[SCAN+rVV10] triclinic Li4H16As3PC4O12 in P1 (remark: doubtful: it includes the strain energy of another functional's geometry): energy of mixing from LiH4PCO3 and LiH4AsCO3 in the P21/c structure = 0.511 meV/atom